Q: What does r²SCAN give for Ta2Ir3B5 (Imm2)?
A: The Ta 5d contribution to N(EF) in states per eV per Ta atom is 0.39, the Ir 5d contribution to N(EF) in states per eV per Ir atom is 0.34 and the B 2p contribution to N(EF) in states per eV per B atom is 0.11.

Q: What does r²SCAN give for rhombohedral FeGa (#166)?
A: The Fe 3d contribution to N(EF) in states per eV per Fe atom is 0.73, the Ga 4s contribution to N(EF) in states per eV per Ga atom is 0.037 and the Ga 4p contribution to N(EF) in states per eV per Ga atom is 0.16.

Q: What does r²SCAN give for La2PdPt6B (R-3m)?
A: The La 5d contribution to N(EF) in states per eV per La atom is 0.37, the La 4f contribution to N(EF) in states per eV per La atom is 0.049, the Pd 4d contribution to N(EF) in states per eV per Pd atom is 1.00, the Pt 5d contribution to N(EF) in states per eV per Pt atom is 0.58 and the B 2p contribution to N(EF) in states per eV per B atom is 0.49.

Q: What does r²SCAN+rVV10 give for monoclinic La4GeAs2S (#10)?
A: The La 5d contribution to N(EF) in states per eV per La atom is 0.12, the La 4f contribution to N(EF) in states per eV per La atom is 0.024, the Ge 4s contribution to N(EF) in states per eV per Ge atom is 0.001, the Ge 4p contribution to N(EF) in states per eV per Ge atom is 0.28, the As 4s contribution to N(EF) in states per eV per As atom is 0.001 and the As 4p contribution to N(EF) in states per eV per As atom is 0.065.

Q: What does r²SCAN give for Ag2GaSn (P21/m)?
A: The Ag 4d contribution to N(EF) in states per eV per Ag atom is 0.056, the Ga 4s contribution to N(EF) in states per eV per Ga atom is 0.10, the Ga 4p contribution to N(EF) in states per eV per Ga atom is 0.33, the Sn 5s contribution to N(EF) in states per eV per Sn atom is 0.083 and the Sn 5p contribution to N(EF) in states per eV per Sn atom is 0.43.

Task: estimate the r²SCAN result for hexagonal LaCrGe3 (#194).
Answer: La 5d contribution to N(EF) in states per eV per La atom 0.18, La 4f contribution to N(EF) in states per eV per La atom 0.097, Cr 3d contribution to N(EF) in states per eV per Cr atom 0.46, Ge 4s contribution to N(EF) in states per eV per Ge atom 0.033 and Ge 4p contribution to N(EF) in states per eV per Ge atom 0.14

Task: estimate the r²SCAN result for monoclinic Ag5Al (#10).
Answer: Ag 4d contribution to N(EF) in states per eV per Ag atom 0.043 and Al 3p contribution to N(EF) in states per eV per Al atom 0.42

Task: estimate the r²SCAN result for Sr2Rh4GaGe3 (P-4m2).
Answer: Sr 4d contribution to N(EF) in states per eV per Sr atom 0.33, Rh 4d contribution to N(EF) in states per eV per Rh atom 0.44, Ga 4s contribution to N(EF) in states per eV per Ga atom 0.073, Ga 4p contribution to N(EF) in states per eV per Ga atom 0.42, Ge 4s contribution to N(EF) in states per eV per Ge atom 0.051 and Ge 4p contribution to N(EF) in states per eV per Ge atom 0.36

Task: estimate the r²SCAN result for tetragonal SrCa3Ag4 (#123).
Answer: Sr 4d contribution to N(EF) in states per eV per Sr atom 1.17, Ca 3d contribution to N(EF) in states per eV per Ca atom 0.82 and Ag 4d contribution to N(EF) in states per eV per Ag atom 0.032

Q: What does r²SCAN give for Sc4Ni2Cu (R-3m)?
A: The Sc 3d contribution to N(EF) in states per eV per Sc atom is 0.73, the Ni 3d contribution to N(EF) in states per eV per Ni atom is 0.31 and the Cu 3d contribution to N(EF) in states per eV per Cu atom is 0.16.

Q: What does r²SCAN give for orthorhombic Y10Si17 (#44)?
A: The Y 4d contribution to N(EF) in states per eV per Y atom is 0.31 and the Si 3p contribution to N(EF) in states per eV per Si atom is 0.10.

Q: What does r²SCAN give for orthorhombic FeNi12Rh5 (#65)?
A: The Fe 3d contribution to N(EF) in states per eV per Fe atom is 0.40, the Ni 3d contribution to N(EF) in states per eV per Ni atom is 0.83 and the Rh 4d contribution to N(EF) in states per eV per Rh atom is 0.80.

Q: What does r²SCAN give for tetragonal Y2TiRuSi2 (#115)?
A: The Y 4d contribution to N(EF) in states per eV per Y atom is 0.52, the Ti 3d contribution to N(EF) in states per eV per Ti atom is 0.76, the Ru 4d contribution to N(EF) in states per eV per Ru atom is 0.68 and the Si 3p contribution to N(EF) in states per eV per Si atom is 0.16.

Q: What does r²SCAN give for tetragonal Ba2Pd4AuSn3 (#115)?
A: The Ba 5d contribution to N(EF) in states per eV per Ba atom is 0.55, the Pd 4d contribution to N(EF) in states per eV per Pd atom is 0.27, the Au 5d contribution to N(EF) in states per eV per Au atom is 0.11, the Sn 5s contribution to N(EF) in states per eV per Sn atom is 0.051 and the Sn 5p contribution to N(EF) in states per eV per Sn atom is 0.81.

Task: estimate the r²SCAN result for Mg4GaSn2 (I4/mmm).
Answer: Ga 4s contribution to N(EF) in states per eV per Ga atom 0.031, Ga 4p contribution to N(EF) in states per eV per Ga atom 0.31, Sn 5s contribution to N(EF) in states per eV per Sn atom 0.044 and Sn 5p contribution to N(EF) in states per eV per Sn atom 0.39

Task: estimate the r²SCAN result for tetragonal Ti4NbNi4P4 (#87).
Answer: Ti 3d contribution to N(EF) in states per eV per Ti atom 1.16, Nb 4d contribution to N(EF) in states per eV per Nb atom 0.51, Ni 3d contribution to N(EF) in states per eV per Ni atom 0.80 and P 3p contribution to N(EF) in states per eV per P atom 0.17

Task: estimate the r²SCAN result for tetragonal YTa2Fe3 (#123).
Answer: Y 4d contribution to N(EF) in states per eV per Y atom 0.39, Ta 5d contribution to N(EF) in states per eV per Ta atom 0.23 and Fe 3d contribution to N(EF) in states per eV per Fe atom 0.38

Task: estimate the r²SCAN+rVV10 result for Na2PuZr2Te6 (C2/m).
Answer: Pu 6d contribution to N(EF) in states per eV per Pu atom 0.27, Pu 5f contribution to N(EF) in states per eV per Pu atom 1.93, Zr 4d contribution to N(EF) in states per eV per Zr atom 0.98, Te 5s contribution to N(EF) in states per eV per Te atom 0.004 and Te 5p contribution to N(EF) in states per eV per Te atom 0.062

Q: What does r²SCAN give for K3Cd2RhO6 (C2/m)?
A: The Cd 4d contribution to N(EF) in states per eV per Cd atom is 0.015, the Rh 4d contribution to N(EF) in states per eV per Rh atom is 0.97 and the O 2p contribution to N(EF) in states per eV per O atom is 0.15.

Task: estimate the r²SCAN result for rhombohedral Ti3Nb2Ga2 (#166).
Answer: Ti 3d contribution to N(EF) in states per eV per Ti atom 1.48, Nb 4d contribution to N(EF) in states per eV per Nb atom 0.88, Ga 4s contribution to N(EF) in states per eV per Ga atom 0.028 and Ga 4p contribution to N(EF) in states per eV per Ga atom 0.30

Task: estimate the r²SCAN result for VRh6Ga5 (Cmmm).
Answer: V 3d contribution to N(EF) in states per eV per V atom 0.72, Rh 4d contribution to N(EF) in states per eV per Rh atom 0.37, Ga 4s contribution to N(EF) in states per eV per Ga atom 0.014 and Ga 4p contribution to N(EF) in states per eV per Ga atom 0.13

Task: estimate the r²SCAN+rVV10 result for half-Heusler LaPtBi (F-43m).
Answer: La 5d contribution to N(EF) in states per eV per La atom 0.008, La 4f contribution to N(EF) in states per eV per La atom 0.001, Pt 5d contribution to N(EF) in states per eV per Pt atom 0.001, Bi 6s contribution to N(EF) in states per eV per Bi atom 0.00 and Bi 6p contribution to N(EF) in states per eV per Bi atom 0.004

Q: What does r²SCAN+rVV10 give for monoclinic TiTaSe4 (#12)?
A: The Ti 3d contribution to N(EF) in states per eV per Ti atom is 0.87, the Ta 5d contribution to N(EF) in states per eV per Ta atom is 0.82 and the Se 4p contribution to N(EF) in states per eV per Se atom is 0.12.

Q: What does r²SCAN give for orthorhombic Co2Ir (#63)?
A: The Co 3d contribution to N(EF) in states per eV per Co atom is 0.85 and the Ir 5d contribution to N(EF) in states per eV per Ir atom is 0.66.